Calculated properties

formula & system & functional & remark & Fermi contact coupling of 75As at the atom carrying the most spin, charge state 0 [MHz] \\
\hline
regular As-As bond with an added Cl atom near the Al$_{2}$O$_{3}$/As-terminated In$_{0.5}$Ga$_{0.5}$As(001) interface & depth 1.2 Å in the In$_{0.5}$Ga$_{0.5}$As, upper As-terminated (001) face against Al$_{2}$O$_{3}$, interface 1 & HSE06 & one site in one model; the passivant doesn't stay bonded at the defect; this method missed its lab check & 77.9 \\